rock-salt lanthanum nitride (Fm-3m), mobile holes (h⁺); HSE06 with spin–orbit coupling; 600 K Seebeck coefficient when doped to 1e+18 carriers per cubic centimeter 605 uV/K; 600 K Seebeck coefficient when doped to 1e+19 carriers per cubic centimeter 483 uV/K; 600 K Seebeck coefficient when doped to 1e+20 carriers per cubic centimeter 293 uV/K; 600 K Seebeck coefficient when doped to 1e+21 carriers per cubic centimeter 134 uV/K
CaAu<sub>4</sub>Zn<sub>9</sub> (I4/mcm), 197Au nuclear gamma resonance (NGR) spectrum; r2SCAN meta-GGA; ΔE<sub>Q</sub>(Au) -1.20 mm/s; electric field gradient V<sub>zz</sub> at Au -11.3 ×10²¹ V/m²; EFG asymmetry parameter η at the Au site 0.01
C<sub>10</sub>H<sub>16</sub>Cl<sub>3</sub>N<sub>5</sub>Os (C2/c), 189Os nuclear gamma resonance (NGR) spectrum; r2SCAN+rVV10; Os quadrupole coupling constant 20.72 mm/s; electric field gradient V<sub>zz</sub> at Os 29.1 ×10²¹ V/m²; EFG asymmetry parameter η at the Os site 0.93
Bi<sub>4</sub>Si<sub>3</sub>O<sub>12</sub>(100) (I-43d)/SrTe(100) (Fm-3m) stack; r2SCAN+rVV10 with HSE06 band edges (remark: this method missed its lab check); conduction band offset (Bi<sub>4</sub>Si<sub>3</sub>O<sub>12</sub> relative to SrTe) -0.36 eV
La<sub>2</sub>Ni<sub>15</sub>Cu<sub>2</sub> (R-3m); r2SCAN with spin–orbit coupling; magneto-crystalline anisotropy energy density K<sub>MCA</sub> 1.61 MJ/m³; magneto-crystalline anisotropy energy E<sub>MCA</sub> 0.16 meV per magnetic atom; anisotropy field B<sub>a</sub> 12 T; hardness parameter κ 4.39; upper bound on (BH)_max 21 kJ/m³
Y<sub>3</sub>Au<sub>2</sub>Zn<sub>3</sub> (Cmcm), 197Au nuclear gamma resonance (NGR) spectrum; r2SCAN meta-GGA; ΔE<sub>Q</sub>(Au) 2.82 mm/s; electric field gradient V<sub>zz</sub> at Au 25.6 ×10²¹ V/m²; EFG asymmetry parameter η at the Au site 0.49
SrMg3(CO3)4 (R32), at 300 K; r2SCAN meta-GGA; percentage contribution of four-phonon processes to the scattering of heat-carrying phonons 20; Wigner coherence term as a percentage of total κ<sub>L</sub> 12
Cr<sub>3</sub>Rh<sub>4</sub>Si (I4/mmm); r2SCAN with spin–orbit coupling; magneto-crystalline anisotropy energy density K<sub>MCA</sub> -2.73 MJ/m³; magneto-crystalline anisotropy energy E<sub>MCA</sub> -0.61 meV per magnetic atom
Cs<sub>2</sub>OsCl<sub>5</sub>F (I4mm); r2SCAN+rVV10; Os NQCC (absolute value) 627 MHz; highest nuclear quadrupole resonance frequency of osmium 313 MHz
Hf<sub>3</sub>IrCu<sub>2</sub> (P-3m1), 193Ir nuclear gamma resonance (NGR) spectrum; r2SCAN meta-GGA; ΔE<sub>Q</sub>(Ir) 0.89 mm/s; electric field gradient V<sub>zz</sub> at Ir 5.78 ×10²¹ V/m²; EFG asymmetry parameter η at the Ir site 0.00
Co<sub>5</sub>PdPt<sub>2</sub> (I4/mmm); r2SCAN with spin–orbit coupling; magneto-crystalline anisotropy energy density K<sub>MCA</sub> 0.18 MJ/m³; magneto-crystalline anisotropy energy E<sub>MCA</sub> 0.023 meV per magnetic atom
Ba<sub>2</sub>BiScO<sub>6</sub> (Fm-3m), mobile holes (h⁺); HSE06 with spin–orbit coupling; 300 K Seebeck coefficient when doped to 1e+18 carriers per cubic centimeter 736 uV/K; 300 K Seebeck coefficient when doped to 1e+19 carriers per cubic centimeter 538 uV/K; 300 K Seebeck coefficient when doped to 1e+20 carriers per cubic centimeter 341 uV/K; 300 K Seebeck coefficient when doped to 1e+21 carriers per cubic centimeter 154 uV/K
K<sub>2</sub>CdO<sub>2</sub> (Pbcn), Cd-site Li (Li<sub>Cd</sub>), at the chemical potential limit most favorable to the defect; r2SCAN with HSE06 band edges; formation energy in the 0 charge state with the Fermi level at the valence band maximum 0.83 eV
Y<sub>2</sub>Co(SO<sub>4</sub>)<sub>2</sub>(TeO<sub>3</sub>)<sub>2</sub> (P-1), evaluated at temperature T = 300 K; r2SCAN+U; median mean free path of heat-carrying phonons 17 nm; median heat-carrier lifetime 6.7 ps
Ba2Rh2Zn (R-3m); r2SCAN+rVV10; total density of states (TDOS) at E<sub>F</sub> 0.60 per eV per atom; Sommerfeld parameter γ from the bare DOS at E<sub>F</sub> 7.15 mJ/(mol K²)
Cu2HgSiSe3S (Cm), S vacancy; HSE06 hybrid DFT; E(0/2+) - E<sub>VBM</sub> 0.17 eV; E<sub>CBM</sub> - E(0/2+) 0.91 eV; E(-/0) - E<sub>VBM</sub> 1.05 eV; E<sub>CBM</sub> - E(-/0) 0.02 eV
Ba<sub>2</sub>PtInO<sub>6</sub> (R-3m); HSE06 hybrid DFT; calculated E<sub>gap</sub> 0.6 eV
HgMn(SCN)<sub>4</sub> (I-4); r2SCAN meta-GGA; electric field gradient V<sub>zz</sub> at Hg 11.0 ×10²¹ V/m²; EFG asymmetry parameter η at the Hg site 0.00; Hg NQCC (absolute value) 103 MHz; highest nuclear quadrupole resonance frequency of mercury 51.5 MHz
Er<sub>3</sub>Al<sub>5</sub>O<sub>12</sub> garnet, evaluated at temperature T = 600 K; r2SCAN meta-GGA; frequency ω at which the normalized cumulative κ<sub>L</sub> reaches 50% 55 cm^-1; frequency ω at which the normalized cumulative κ<sub>L</sub> reaches 90% 209 cm^-1
AgCuIn<sub>2</sub>Se<sub>4</sub> (I-4); HSE06 with spin–orbit coupling; Seebeck tensor component S<sub>aa</sub> at 600 K without doping -499 uV/K; Seebeck tensor component S<sub>aa</sub> at 900 K without doping -324 uV/K; Seebeck coefficient along c at zero doping and T = 600 K -480 uV/K; Seebeck coefficient along c at zero doping and T = 900 K -310 uV/K
ZnGeAsP (Cc); r2SCAN meta-GGA; root-mean-square displacement of Zn along one axis at 298 K 0.098 Å; root-mean-square displacement of Ge along one axis at 298 K 0.082 Å; root-mean-square displacement of As along one axis at 298 K 0.083 Å; root-mean-square displacement of P along one axis at 298 K 0.083 Å
Ba<sub>4</sub>Bi<sub>2</sub>O (I4mm), O-site vacancy (V<sub>O</sub>); DD-RSH-CAM (remark: further charges may be stable); E(+/2+) - E<sub>VBM</sub> 0.16 eV; E<sub>CBM</sub> - E(+/2+) 0.96 eV
Zr<sub>2</sub>AlC MAX phase, neutral Zr-site vacancy (V<sub>Zr</sub>), at the Zr-rich extreme; r2SCAN meta-GGA (remark: ends as Al on Zr's site beside a vacancy of Al); formation energy 4.2 eV
K<sub>4</sub>Au<sub>2</sub>BiSb (Amm2); r2SCAN+rVV10; electric field gradient V<sub>zz</sub> at Au -45.0 ×10²¹ V/m²; EFG asymmetry parameter η at the Au site 0.06; Au NQCC (absolute value) 595 MHz; highest nuclear quadrupole resonance frequency of gold 298 MHz